Task: estimate the ωB97M-V//ωB97X-D3(BJ) result for removal of one neutral iodine atom from AlBrI⁺ in vacuum to leave AlBr⁺ (remark: not checked against measurements).
Answer: dissociation energy at 0 K 3.16 eV

Q: What does ωB97M-V//ωB97X-D3(BJ) give for gas-phase fragmentation of the SO2F⁻ anion to F⁻ and neutral SO2 (remark: not checked against measurements)?
A: The dissociation energy at 0 K is 2.34 eV.